Computed values

Ru3 Ta1 [Pmm2], on the lattice of CrRu3 by PBEsol => calculated band-gap energy 0.00 eV
Al4 Ga1 Ir5 [P4/mmm], +1.5% shear strain between [110] and [001] by PBEsol => mean density of states in a window of roughly ±0.2 eV centred on EF 0.303 states/eV per atom, strain energy 1.172 meV atom⁻¹, shear stress τ 1.868 GPa
Cl4 I2 Te1 Tl2 [I4/m] by PET-OMat-S (machine-learned potential) (remark: without LO-TO splitting) => ω_max(Γ) 254 cm^-1
TaRuCoGa [F-43m] by PBEsol+SOC => mean density of states in a window of roughly ±0.2 eV centred on EF 0.544 states/eV per atom, maximum local spin moment 0.778 μ_B, maximum absolute m_orb over all atomic sites 0.038 μ_B
SrHfPb2O6 [F-43m] by r²SCAN+rVV10 => V/N 14.4 Å³ per atom
K2 O6 Po1 Zr1 [Fm-3m] by r2SCAN => ΔHf -2.10 eV per atom
B2 Ni2 Y1 [Fddd], -1% uniaxial strain along [001] by r²SCAN+SOC => mean density of states in a window of roughly ±0.2 eV centred on EF 0.481 states/eV per atom
C18H10Cl2O2Te2 [P-1] by r²SCAN+rVV10 => calculated band-gap energy 0.99 eV
FeNi3Ag [Cmcm] by EAM (force field) => V/N 12.6 Å³ per atom
Al1 Hf1 Mg1 O6 Sc1 [R3] by HSE06 => V/N 10.7 Å³ per atom
Hg1 Mg1 Se4 Sn2 [P2/m] by r2SCAN => lattice parameter along the a axis 7.096 angstrom, unit-cell parameter b 4.098 angstrom, lattice parameter c 7.273 angstrom, volumetric mass density 6.523 g/cc, average nearest-neighbor distance ⟨dNN⟩ 2.855 angstrom
Ge2 Ni2 Yb1 [I4/mmm] by r²SCAN+rVV10 => mean density of states in a window of roughly ±0.2 eV centred on EF 0.595 states/eV per atom
Co6 Cr1 V1 [P-6m2] by PET-OMat-S (machine-learned potential) => G_VRH 125.5 GPa, Young's modulus (Voigt–Reuss–Hill average) 307.4 GPa, second-order elastic constant C11 375.1 GPa, second-order elastic constant C12 110.8 GPa, second-order elastic constant C13 77.58 GPa, second-order elastic constant C33 394.7 GPa
Na2NbVS4 [P-6m2] by SevenNet-l3i5 (machine-learned potential) => V/N 17.5 Å³ per atom
UAl2 [Fd-3m], +2.4% uniaxial strain along [001], other dimensions held by PBEsol (remark: without LO-TO splitting) => ω_max(Γ) 434 cm^-1
Hg6S2Se3Te [Pm] by r2SCAN => mean Hg-site bond distance (CN = 4) 2.675 angstrom
Al1 Ga1 N4 Y2 [C2/m], -0.5% uniaxial strain along [010] by TASK (remark: doubtful) => effective mass of electrons 0.38 m0
Pb2Cd2S3Te [Amm2] by r2SCAN => ΔHf -0.54 eV per atom
C10H8N2O2S [P-1] by HSE06+D3(BJ) => ΔHf -0.07 eV per atom
Ag1 Fe2 Sb1 Te4 [Aem2], +2.4% biaxial strain in the (001) plane, other dimensions held by r2SCAN (remark: doubtful: it relaxed to a cell whose proportions differ from the given one's by over 8%) => net spin moment 0.00 μB per atom
Mg1 Ni12 Si3 [P4/mmm] by HSE06 (remark: doubtful) => V/N 11.0 Å³ per atom
Co4 Ti5 W1 [P4/mmm], at 5 GPa by EAM (force field) => V/N 14.3 Å³ per atom
Cl6 K1 Na1 Sr2 [R3], -1.6% biaxial strain in the (10-10) plane by LC-ωPBE => calculated direct band gap 12.02 eV
O9 Pb3 Sn1 Ti2 [P4/mmm], at 1.5 GPa by HSE06 => calculated band-gap energy 2.94 eV
F4 La2 Sr1 Te2 [I4/mmm] by r2SCAN => ΘD (elastic) 302.6 K
Co3 Ge4 Ni1 [Pm], on the lattice of Ir3NiGe4 by BEEF-vdW => mean density of states in a window of roughly ±0.2 eV centred on EF 0.620 states/eV per atom
Cs2 Cu2 Hf1 Te4 [C222] by r2SCAN => photon energy at which the absorption coefficient reaches 10 μm⁻¹ 2.152 eV, reflectance at 589 nm 30.80 %, n at 589 nm 3.449, optical constant k at λ = 589 nm 0.378, n at 193 nm 2.085, optical constant k at λ = 193 nm 1.473
Br1 Cd1 Cl2 Rb1 [P4/mmm], +1% uniaxial strain along [001] by PBEsol => calculated direct band gap 1.957 eV
K1 Li1 Nb2 S6 [R3] by LDA => effective mass of electrons 1.03 m0
H2 N2 Ti1 Zr1 [P4mm] by MACE-MPA-0 (machine-learned potential) => V/N 10.5 Å³ per atom
zinc telluride [Pnma], at 0.5 GPa by PBE0 => calculated direct band gap 3.077 eV [observed: ZnTe (sphalerite, F-43m) at ambient pressure: band gap = 2.2 eV]
Ge1 N8 Si5 [F-43m] by PBEsol => lattice parameter along the a axis 7.821 angstrom, volumetric mass density 4.513 g/cc, average nearest-neighbor distance ⟨dNN⟩ 1.835 angstrom